Crystal; Space group; System; Method; Remark; Result
BiSrLi; Pnma; Ba(Sr), 1/8 substitution; BEEF-vdW; -; energy of substitution 0.01 eV
CdPb4Te2S3; Immm; -; HSE06 hybrid DFT; -; mean interatomic distance between sulfur and its 6 nearest neighbouring atoms 3.030 Å
Cs8Rb2KNaAs4; Imm2; -; PET-OMAD-S (machine-learned potential); -; mean atomic volume 42.3 Å³/atom
Cu4Ni2Y; I4/mmm; (101) slab, 3.8-Å-thick slab; mBEEF; doubtful: it includes the strain energy of another functional's geometry; surface energy γ 1.63 J/m²